First-principles data

DFT (PBEsol) run on CdHg5Te6 (No. 157), V_Hg× center (site 1 of 2), 36-atom cell, from the pure elements finished: defect formation energy = 1.53 eV
LAK run on rhombohedral boron carbide (No. 166), V_C× center (2-fold site), 60-atom cell, C-rich (remark: doubtful: it includes the strain energy of another functional's geometry) finished: defect formation energy = 0.13 eV
DFT (PBE) run on TiSiC2 (No. 156) finished: volume = 11.8 Å³/atom
rev-vdW-DF2 run on NbW2MoSe8 (No. 25), V_W× center (site 2 of 2), 24-atom cell, from the pure elements finished: defect formation energy = 4.63 eV
HSE06 hybrid DFT run on beta-HgS (F-43m), (110) surface, 18.7 Å film finished: ionization energy = 6.00 eV; vs measured: HgS (phase not stated): ionisation energy = 5.9 eV (photoelectric threshold)
PET-OMAD-S (machine-learned potential) run on Si3As4 (No. 215), As_Si× center, 28-atom cell, Si-rich finished: defect formation energy = 0.72 eV
r2SCAN meta-GGA run on Mg7ZnS8 (Cmmm), neutral Mg vacancy (site 2 of 4), 32-atom cell finished: mean outward shift of the defect site's first shell of neighbours = 0.083 Å, largest shift of a host atom = 0.086 Å
PBE+D3(BJ) run on ordered In0.5Ga0.5Se (No. 160), sheet, 2 layers finished: cleavage energy = 0.31 J/m2
DFT (PBE) run on ordered InSe0.5S0.5 (No. 31) finished: hole mass (harmonic mean over directions) = 0.660 m_e, shear modulus (Hill average) = 14.23 GPa, Young's modulus (Hill average) = 33.63 GPa, Poisson's ratio (Hill average) = 0.181, longitudinal speed of sound in a polycrystal = 2.674 km/s
PBEsol+D3(BJ) run on Si2N2O (Cmc21), (010) surface, 5.5 Å film finished: calculated smallest direct gap = 2.805 eV
r2SCAN+rVV10 run on MoSeTe (No. 187), H_i× center, 24-atom cell, from the pure elements (remark: doubtful: it includes the strain energy of another functional's geometry) finished: defect formation energy = 1.13 eV
PBE+D3(BJ) run on NbSnS4 (No. 10), sheet, 1 layer finished: mean distance to the nearest neighbour = 2.498 Å, height between the outermost atoms = 2.917 Å, lattice constant a = 3.506 Å, lattice constant b = 6.420 Å